- HfSi<sub>6</sub>TiV<sub>8</sub> (C2): r2SCAN density of states within about 0.4 eV of the Fermi level 0.728 states/eV per atom
- BaCuO2 (P3121): HSE06 density of states within about 0.4 eV of the Fermi level 0.351 states/eV per atom
- Ni<sub>2</sub>PtSi<sub>3</sub> (R3m), neutral antisite silicon on the platinum sublattice, 24-atom cell: LAK density of states within about 0.4 eV of the Fermi level 0.345 states/eV per atom
- Hf<sub>6</sub>MnSn<sub>2</sub> (P-62m): r²SCAN+rVV10 density of states within about 0.4 eV of the Fermi level 0.794 states/eV per atom
- B<sub>4</sub>MoTa<sub>3</sub>W<sub>4</sub> (Amm2): BEEF-vdW density of states within about 0.4 eV of the Fermi level 0.422 states/eV per atom
- Al<sub>2</sub>AuZr (P4/mmm), substitutional palladium on the gold site, 1 in 8: r2SCAN density of states within about 0.4 eV of the Fermi level 0.384 states/eV per atom
- V3Co13 (Amm2), neutral Co vacancy (site 7 of 7), 32-atom cell: r2SCAN (remark: doubtful) density of states within about 0.4 eV of the Fermi level 0.939 states/eV per atom, spin polarisation near the Fermi level -40.57 %, net spin moment of the cell 31.28 μB, largest spin moment on one atom 1.873 μB
- MgRh<sub>6</sub>W (P4/mmm), substitutional calcium on the magnesium site, 1 in 4: LDA density of states within about 0.4 eV of the Fermi level 0.886 states/eV per atom
- FeNi<sub>12</sub>Pt<sub>3</sub> (I4/mmm): PBEsol density of states within about 0.4 eV of the Fermi level 1.340 states/eV per atom, spin polarisation near the Fermi level -49.83 %, largest spin moment on one atom 2.944 μB
- Au<sub>2</sub>BaLaZn<sub>2</sub> (P-3m1), substitutional indium on the zinc site, 1 in 8: vdW-DF-cx density of states within about 0.4 eV of the Fermi level 0.748 states/eV per atom
- Nb<sub>3</sub>Pd (Pm-3n): HISS density of states within about 0.4 eV of the Fermi level 0.777 states/eV per atom
- InIr<sub>2</sub>Mg (P4/mmm), neutral antisite iridium on the indium sublattice, 32-atom cell: v2-sregTM density of states within about 0.4 eV of the Fermi level 0.442 states/eV per atom
- Cr<sub>8</sub>TaZr<sub>3</sub> (Cm), substitutional yttrium on the zirconium site (next to 12 Cr, 3 Ta and 1 Zr), 1 in 9: MS-B86bl density of states within about 0.4 eV of the Fermi level 0.763 states/eV per atom
- gamma AlTi, substitutional rhodium on the titanium site, 6.25% Rh: HSE06 density of states within about 0.4 eV of the Fermi level 0.564 states/eV per atom
- Ag<sub>4</sub>Mg<sub>6</sub>Y (P-6m2), substitutional lithium on the magnesium site (4-fold site), 1 in 18: PBEsol density of states within about 0.4 eV of the Fermi level 0.431 states/eV per atom
- BaCrS<sub>3</sub> (P6<sub>3</sub>/mmc), substitutional antimony on the chromium site, 1 in 6: PBEsol density of states within about 0.4 eV of the Fermi level 0.404 states/eV per atom, spin polarisation near the Fermi level 68.42 %, net spin moment of the cell 9.012 μB, largest spin moment on one atom 1.825 μB
- PtSbSe (P3m1): r²SCAN+D3(BJ)+SOC density of states within about 0.4 eV of the Fermi level 0.414 states/eV per atom
- C<sub>2</sub>In<sub>2</sub>VZr<sub>3</sub> (P3m1), substitutional boron on the carbon site (next to 3 V and 3 Zr), 1 in 8: r²SCAN+D3(BJ)-ATM (remark: doubtful: the cells may be in different spin or electronic states, so their differences needn't come from the stated change) density of states within about 0.4 eV of the Fermi level 0.366 states/eV per atom, net spin moment of the cell 1.687 μB
- Zr7TaHg8 (C2/m), far pair: PBEsol density of states within about 0.4 eV of the Fermi level 0.872 states/eV per atom
- AlCr<sub>3</sub>Nb<sub>2</sub> (R-3m): r²SCAN+rVV10 density of states within about 0.4 eV of the Fermi level 0.585 states/eV per atom
- In<sub>2</sub>IrRh (P4/mmm): HSE06 density of states within about 0.4 eV of the Fermi level 0.325 states/eV per atom
- MoTe<sub>4</sub>Ti (P-3m1), substitutional selenium on the tellurium site (site 1 of 4), 1 in 24: rev-vdW-DF2 density of states within about 0.4 eV of the Fermi level 0.422 states/eV per atom
- Sc2IrInO8 (Cmmm), neutral Li interstitial, 24-atom cell: HSE06 density of states within about 0.4 eV of the Fermi level 0.187 states/eV per atom
- Pt<sub>5</sub>SSe<sub>5</sub>Te<sub>4</sub> (P3m1), substitutional bromine on the selenium site (site 2 of 5), 1 in 15: r²SCAN+D3(BJ) density of states within about 0.4 eV of the Fermi level 0.325 states/eV per atom